DFT results

SmO (P6₃/mmc), under 12 GPa pressure
functional: r²SCAN
remark: doubtful: it includes the strain energy of another functional's geometry
enthalpy difference with respect to the B1 phase: 184.8 meV/atom

BaSe (P63/mmc), at 0.5 GPa, started as P63/mmc
functional: PBEsol+D3
remark: doubtful: it includes the strain energy of another functional's geometry
enthalpy difference with respect to the B1 phase: 54.17 meV/atom

wurtzite lithium fluoride, under 6 GPa pressure
functional: PBE+D4
enthalpy difference with respect to the B1 phase: 75.40 meV/atom